Formula, Space group, System, Theory, Remark, Energy of formation [eV per atom], experiment
hafnium disulfide, Pbcn, -, rSCAN, -, -1.73, -
CaGa₄V₂, I4/mmm, -, DFT-r2SCAN, -, -0.35, -
Ca2CuO2F2, I4/mmm, -, SevenNet-l3i5 (machine-learned potential), -, -2.60, -
wurtzite cadmium oxide, P6₃mc, starting from the wurtzite structure, WC, -, -1.00, CdO (Fm-3m): formation enthalpy -254.6 kJ/mol (298 K)
ordered Ba₀.₅Ca₀.₅IrN, P4̄m2, -, r2SCAN+SOC, -, -0.70, -
ordered Cd₀.₂Hg₀.₈Se₀.₂Te₀.₈, R3m, -, SevenNet-l3i5 (machine-learned potential), -, -0.24, -
ZrWS4, P2/m, -, DFT-r2SCAN, doubtful: it includes the strain energy of another functional's geometry, -1.12, -
Y2PtAl, Amm2, -, DFT-r2SCAN, -, -0.91, -
Au2As, Fm-3m, -, GAM, -, 0.26, -
ordered CdS₀.₂₅Te₀.₇₅, Pmn2₁, -, DFT-HSE06, -, -0.63, -
GeSe₂Zn, R3m, -, rev-vdW-DF2, -, -0.40, -
Ge₄S₄SeSn₂Te, Cm, -, SOGGA, -, -0.28, -
ordered CuIn₀.₅Ga₀.₅Se₁.₅S₀.₅, P1, -, rSCAN, doubtful: it includes the strain energy of another functional's geometry, -0.59, -
BiNaSTe, R3m, -, DFT-r2SCAN, -, -0.75, -
Al₂Co₄InMn, Pmmm, -, SevenNet-l3i5 (machine-learned potential), -, -0.24, -
AgLiZnTe2, P3m1, -, optB86b-vdW, -, -0.39, -